According to PBE+D3(BJ), HfPt2Se6 (space group P-3m1) (uniaxial strain ε = -0.5% along [1-100]) has a mean transverse strain of 0.164 %. At the PBE+D3(BJ) level, NbS8W3 (space group P-6m2) (uniaxial strain ε = +2% along [0001]) shows a mean transverse strain of -0.057 %. According to DFT-PBE, Ag3Cu3N2 (space group P-4m2) (uniaxial strain ε = +0.75% along [110]) has a mean transverse strain of -0.311 %. At the DFT-PBEsol level, 1T-Li2MnO2 (uniaxial strain ε = +0.5% along [0001]) shows a mean transverse strain of -0.124 %. At the DFT-PBEsol level, CrN2Nb (space group P4/mmm) (uniaxial strain ε = +0.8% along [001]) shows a mean transverse strain of -0.112 %. At the DFT-PBEsol level, NiAs-type barium oxide (uniaxial strain ε = -2.4% along [1-100]) shows a mean transverse strain of 0.810 %. At the DFT-PBEsol level, CaO6SrZr2 (space group I-42m) (uniaxial strain ε = +2% along [001]) shows a mean transverse strain of -0.549 %. According to DFT-PBEsol, MgZn3O4 (space group P3m1) (+2% uniaxial strain along [0001]) has a mean transverse strain of -0.629 %. At the DFT-PBEsol level, B12C2Ga (space group R-3m) (uniaxial strain ε = -2.4% along [0001]) shows a mean transverse strain of 0.217 %. According to DFT-PBEsol, HfO6Sr2Ti (space group P4/mmm) (uniaxial strain ε = +1.5% along [110]) has a mean transverse strain of -0.292 %. At the rev-vdW-DF2 level, MoNb2S8W (space group P-6m2) (uniaxial strain ε = +1% along [11-20]) shows a mean transverse strain of -0.184 %. According to PBE+D3(BJ), Pt3S2Se8Zr2 (space group P-3m1) (uniaxial strain ε = +1.2% along [11-20]) has a mean transverse strain of -0.364 %.